formula & space group & theory & net magnetic moment [μB per atom] \\
\hline
Mn3Co3Ga2 & R3m & r²SCAN & 0.77 \\
LaScTeO6 & P312, trigonal & r²SCAN & 0.00 \\
SrZn2As2 & P-3m1, trigonal & HSE & 0.00 \\
Zr4InC3 & P63/mmc, hexagonal & r²SCAN & 0.00 \\